First-principles data

Formula, Space group, Method, Remark, Highest Γ-point phonon frequency [cm^-1]
PtRhScCd, F-43m, PET-MAD-S 1.6 (machine-learned potential), without LO-TO splitting, 220
Bi2AuZr6, P-62m, SevenNet-0 (machine-learned potential), without LO-TO splitting, 169